Calculated properties

Rb2GeO2S (space group P-1) was studied in DFT-r2SCAN, where its energy above hull equals 14 meV/atom, its cohesive energy equals 3.98 eV/atom and its density equals 3.62 g/cm³.
KAgTcCl6 (space group P-31c) was studied in r2SCAN+rVV10, where its electron mass (in the ab plane) equals 7.3 m_e and its electron mass (along c) equals 32 m_e.
Within DFT-r2SCAN, L21 Co2CrSi is found to have a log moment slope with log volume of 0.24 and a hydrostatic bulk modulus of 243 GPa.
Within DFT-r2SCAN, Cr2Mn (space group I4/mmm) (remark: metallic, and in good metals electrons carry most of the heat) is found to have a bulk over shear modulus of 1.11, a longitudinal sound speed of 5.66 km/s, a transverse sound speed of 3.62 km/s, a mean sound speed of 3.97 km/s, a Debye temperature of 493 K and a minimum lattice thermal conductivity of 1.2 W/(m K).
Nb4V2C3P3 (space group C2/c) was studied in DFT-r2SCAN, where its states at the Fermi level equals 0.39 per eV per atom.
Within r2SCAN+rVV10, RbTaOBr4 (space group C2) is found to have an electron mass (at 5° from c) of 0.83 m_e, an electron mass (along b) of 4.1 m_e and an electron mass (at 5° from the normal to the bc plane) of 22 m_e.
Ba2Cu2In (space group C2/c) was studied in DFT-r2SCAN, where its reflectance (450 nm) equals 45 %, its reflectance (550 nm) equals 59 %, its reflectance (633 nm) equals 65 % and its reflectance (650 nm) equals 66 %.
YCo2GeSi (space group I4mm) was studied in DFT-r2SCAN, where its resistivity times mean free path along worst axis equals 19.4 ×10⁻¹⁶ Ω m².
Within DFT-HSE06, KBiCrCl6 (space group C2/c) is found to have a calculated band gap of 3.14 eV.
Within DFT-r2SCAN, Ba5NbN5 (space group Pbcm) is found to have a volume of 22.2 Å³ per atom.
KLi(NH2)2 (space group Pnma) was studied in r2SCAN+rVV10, where its elastic constant (C11) equals 47.2 GPa, its elastic constant (C12) equals 9.1 GPa, its elastic constant (C13) equals 18.8 GPa, its elastic constant (C22) equals 66.7 GPa, its elastic constant (C23) equals 14.6 GPa and its elastic constant (C33) equals 45.1 GPa.
Within DFT-r2SCAN, In2Sn5 (space group R-3m) (remark: elastically unstable) is found to have a density of 7.23 g/cm³.
In the lab, BaZn(SeO3)2 (phase not stated) shows an optical gap of 3.8 eV (monoclinic). BaZn(SeO3)2 (space group P21/c) was studied in DFT-HSE06, where its calculated least direct gap equals 5.34 eV and its calculated band gap with spin-orbit coupling equals 5.24 eV.
Within r2SCAN+U shifted to the HSE06 gap, La3VO5(OH)3 (space group P2_1/m) is found to have a refractive index at 589 nm (along b) of 1.91, a refractive index at 589 nm (at 28° from a) of 1.92 and a refractive index at 589 nm (at 42° from c) of 1.95.
Within DFT-r2SCAN, BaRh2AsP (space group I4mm) is found to have a mean interband ε2 from 800 to 2500 nm of 16.
Measurements on As2O3 (arsenolite, Fd-3m) find a refractive index of 1.76 (at 589 nm). Measurements on As2O3 (phase not stated) find a refractive index of 1.755 (at 589 nm, cation coordination 3, mean if anisotropic). Within r2SCAN+rVV10 shifted to the HSE06 gap, arsenic trioxide (space group P4_2/n) is found to have a refractive index at 589 nm (across c) of 1.97 and a refractive index at 589 nm (along c) of 1.83.